Simulation summary

Crystal	Symmetry	System	Functional	Remark	Result
Os	P63/mmc, no. 194	vacancy-mediated vanadium diffusion, substitutional on the Os site, paired with V_Os	RPBE on r2SCAN geometries	the same calculation in r2SCAN missed its lab check on differences between solutes	activation energy of diffusion with equilibrium vacancies 6.01 eV; activation energy of diffusion at a fixed vacancy concentration 2.94 eV
NbN	P-6m2, no. 187	vacancy-mediated Ag diffusion, at a Nb lattice site with a paired Nb vacancy, rich limits bounded by the pure elements or by spontaneously forming vacancies, no competing compounds included	PBEsol on r2SCAN geometries	the same calculation in r2SCAN missed its lab check; diffusion in real samples may be far faster	Ea for diffusion, equilibrium cv, Nb-rich 5.83 eV; Ea for diffusion, equilibrium cv, N-rich 3.17 eV
V2AlC	P63/mmc, no. 194	vacancy-mediated In diffusion, substitutional on the Al site, paired with V_Al	r2SCAN	this method missed its lab check; diffusion in real samples may be far faster	diffusion activation energy at the equilibrium vacancy concentration, bulk Al reference 3.62 eV
TiSi	Pnma	Cu migration by the vacancy mechanism, on Ti's site, paired with a vacancy of Ti, axes b < c < a, rich limits set by the pure elements or spontaneous vacancies, ignoring other compounds	RPBE on r2SCAN geometries	the same calculation in r2SCAN missed its lab check; diffusion in real samples may be far faster	Ea for diffusion, equilibrium cv, Ti-rich 5.78 eV; Ea for diffusion, equilibrium cv, Si-rich 4.30 eV
MoC	P-6m2, no. 187	vacancy-mediated K diffusion, at a Mo lattice site with a paired Mo vacancy, rich limits bounded by the pure elements or by spontaneously forming vacancies, no competing compounds included	r2SCAN	this method missed its lab check; diffusion in real samples may be far faster	Ea for diffusion, equilibrium cv, Mo-rich 7.45 eV; Ea for diffusion, equilibrium cv, C-rich 7.02 eV
NiAl	Pm-3m, no. 221	vacancy-mediated Sc diffusion, at a Ni lattice site with a paired Ni vacancy, rich limits bounded by the pure elements or by spontaneously forming vacancies, no competing compounds included	optB86b-vdW on r2SCAN geometries	the same calculation in r2SCAN missed its lab check; an upper bound; diffusion in real samples may be far faster	Ea for diffusion, equilibrium cv, Ni-rich 3.41 eV; Ea for diffusion, equilibrium cv, Al-rich 2.34 eV
Ni2Si	Pnma, no. 62	vacancy-mediated La diffusion, substitutional on the Ni site, paired with a Ni vacancy, b < a < c setting, chemical potentials limited by the elemental phases or spontaneous vacancy formation, competing compounds neglected	RPBE on r2SCAN geometries	the same calculation in r2SCAN missed its lab check; the whole cell distorts, so it may depend on the cell's size; diffusion in real samples may be far faster	Ea for diffusion, equilibrium cv, Ni-rich 1.76 eV; Ea for diffusion, equilibrium cv, Si-rich 0.99 eV
HfB2	P6/mmm	Fe migration by the vacancy mechanism, on Hf's site, paired with a vacancy of Hf, rich limits set by the pure elements or spontaneous vacancies, ignoring other compounds	RPBE on r2SCAN geometries	the same calculation in r2SCAN missed its lab check; may not be converged with the cell's size; an upper bound; diffusion in real samples may be far faster	Ea for diffusion, equilibrium cv, Hf-rich 9.16 eV; Ea for diffusion, equilibrium cv, B-rich 6.23 eV
HfC	Fm-3m	Pd migration by the vacancy mechanism, on Hf's site, paired with a vacancy of Hf, rich limits set by the pure elements or spontaneous vacancies, ignoring other compounds	r2SCAN	this method missed its lab check; a lower path may be missing; diffusion in real samples may be far faster	Ea for diffusion, equilibrium cv, Hf-rich 11.95 eV; Ea for diffusion, equilibrium cv, C-rich 10.51 eV
RuSi	Pm-3m, no. 221	vacancy-mediated Au diffusion, at a Ru lattice site with a paired Ru vacancy, rich limits bounded by the pure elements or by spontaneously forming vacancies, no competing compounds included	optB86b-vdW on r2SCAN geometries	the same calculation in r2SCAN missed its lab check; may not be converged with the cell's size; an upper bound; diffusion in real samples may be far faster	Ea for diffusion, equilibrium cv, Ru-rich 4.52 eV; Ea for diffusion, equilibrium cv, Si-rich 3.92 eV
ZrB2	P6/mmm, no. 191	vacancy-mediated Mg diffusion, at a Zr lattice site with a paired Zr vacancy, rich limits bounded by the pure elements or by spontaneously forming vacancies, no competing compounds included	RPBE on r2SCAN geometries	the same calculation in r2SCAN missed its lab check; may not be converged with the cell's size; diffusion in real samples may be far faster	Ea for diffusion, equilibrium cv, Zr-rich 10.38 eV; Ea for diffusion, equilibrium cv, B-rich 7.39 eV
TaN	P-6m2, no. 187	vacancy-mediated Li diffusion, at a Ta lattice site with a paired Ta vacancy, rich limits bounded by the pure elements or by spontaneously forming vacancies, no competing compounds included	RPBE on r2SCAN geometries	the same calculation in r2SCAN missed its lab check; a structure wasn't relaxed in its final electronic state; diffusion in real samples may be far faster	Ea for diffusion, equilibrium cv, Ta-rich 4.96 eV; Ea for diffusion, equilibrium cv, N-rich 3.07 eV
TiN	Fm-3m, no. 225	vacancy-mediated Os diffusion, at a Ti lattice site with a paired Ti vacancy, rich limits bounded by the pure elements or by spontaneously forming vacancies, no competing compounds included	optB86b-vdW on r2SCAN geometries	the same calculation in r2SCAN missed its lab check; diffusion in real samples may be far faster	Ea for diffusion, equilibrium cv, Ti-rich 5.81 eV; Ea for diffusion, equilibrium cv, N-rich 3.29 eV
Mo3Al	Pm-3n, no. 223	vacancy-mediated Bi diffusion, at a Mo lattice site with a paired Mo vacancy, rich limits bounded by the pure elements or by spontaneously forming vacancies, no competing compounds included	PBEsol on r2SCAN geometries	the same calculation in r2SCAN missed its lab check; an upper bound; diffusion in real samples may be far faster	Ea for diffusion, equilibrium cv, Mo-rich 5.44 eV; Ea for diffusion, equilibrium cv, Al-rich 5.12 eV
IrSi	Pnma, no. 62	vacancy-mediated Sn diffusion, substitutional on the Si site, paired with a Si vacancy, b < a < c setting, chemical potentials limited by the elemental phases or spontaneous vacancy formation, competing compounds neglected	optB86b-vdW on r2SCAN geometries	the same calculation in r2SCAN missed its lab check; an upper bound; diffusion in real samples may be far faster	Ea for diffusion, equilibrium cv, Ir-rich 3.22 eV; Ea for diffusion, equilibrium cv, Si-rich 4.52 eV
Mo3Si	Pm-3n	Pt migration by the vacancy mechanism, on Mo's site, paired with a vacancy of Mo, rich limits set by the pure elements or spontaneous vacancies, ignoring other compounds	r2SCAN	this method missed its lab check; an upper bound; diffusion in real samples may be far faster	Ea for diffusion, equilibrium cv, Mo-rich 4.01 eV; Ea for diffusion, equilibrium cv, Si-rich 3.57 eV